DFT results

## Ba2O(SeO4) (C2/m)
DD-RSH-CAM with spin-orbit coupling results
calculated difference between the lowest direct and fundamental band gaps (E_dir − Eg) in DD-RSH-CAM: 0.03 eV

## potassium metaaluminate (KAlO2) (Fd-3m, No. 227)
DD-RSH-CAM results
calculated difference between the lowest direct and fundamental band gaps (E_dir − Eg) in DD-RSH-CAM: 0.00 eV

## ZnLi6O4 (P42/nmc, No. 137)
DD-RSH-CAM with spin-orbit coupling results
calculated difference between the lowest direct and fundamental band gaps (E_dir − Eg) in DD-RSH-CAM: 0.00 eV

## Ga2SnGeSe6 (Fdd2)
DD-RSH-CAM with spin-orbit coupling results
calculated difference between the lowest direct and fundamental band gaps (E_dir − Eg) in DD-RSH-CAM: 0.00 eV

## chalcopyrite SnMgP2
DD-RSH-CAM with spin-orbit coupling results
calculated difference between the lowest direct and fundamental band gaps (E_dir − Eg) in DD-RSH-CAM: 0.00 eV

## ScKSiO4 (Pnma, No. 62)
DD-RSH-CAM results
calculated difference between the lowest direct and fundamental band gaps (E_dir − Eg) in DD-RSH-CAM: 0.00 eV

## rubidium diselenite (Rb2Se2O5) (P1, No. 1)
DD-RSH-CAM with spin-orbit coupling results
calculated difference between the lowest direct and fundamental band gaps (E_dir − Eg) in DD-RSH-CAM: 0.09 eV

## wurtzite-derived Mg2PN3
DD-RSH-CAM results
calculated difference between the lowest direct and fundamental band gaps (E_dir − Eg) in DD-RSH-CAM: 0.86 eV

## high-temperature hexagonal barium monoaluminate
DD-RSH-CAM with spin-orbit coupling results
calculated difference between the lowest direct and fundamental band gaps (E_dir − Eg) in DD-RSH-CAM: 0.15 eV

## PrKSiS4 (P21, No. 4)
DD-RSH-CAM results
remark: 4f levels left out
calculated difference between the lowest direct and fundamental band gaps (E_dir − Eg) in DD-RSH-CAM: 0.06 eV

## BeMgSi2P4 (I-4, No. 82)
DD-RSH-CAM results
calculated difference between the lowest direct and fundamental band gaps (E_dir − Eg) in DD-RSH-CAM: 0.00 eV